compound  symmetry  method  calculated band gap with spin-orbit coupling [eV]  density [g/cm³]  energy above competing phases [meV/atom]
ordered LaZr0.125Ti0.875SbO6  P312, no. 149  HSE06  4.74  5.54  7